When Fe4C in Pm-3m (using the Fe4N cell parameters) is calculated with PET-OMat-S (machine-learned potential), the bulk modulus is 178 GPa.

When a 2D slab of PbO (lead(II) oxide) (+0.5% in-plane biaxial strain) is calculated with DFT (PBEsol), the electron affinity is 2.09 eV.

When rock-salt sodium fluoride is calculated with HSE06@PBE, the computed smallest direct gap is 8.941 eV. In experiments on it, the band gap is 11.6 eV (NaCl structure).

When TiRu3CN3 in P3m1 is calculated with DFT (PBE), the formation energy is 0.18 eV per atom.